formula  symmetry  method  remark  result
Mn2Fe9Co  #187  DFT-PBEsol  doubtful  formation energy per atom -0.03 eV per atom
ordered Ta0.5Nb0.5N  #51  DFT (LDA)  doubtful: it includes the strain energy of another functional's geometry  formation energy per atom -1.55 eV per atom
Ti5W4Al  #123  DFT-PBEsol  -  atomic volume 15.6 A^3/atom
pyrochlore TlTaO3  -  DFT (r2SCAN)  -  atomic volume 15.2 A^3/atom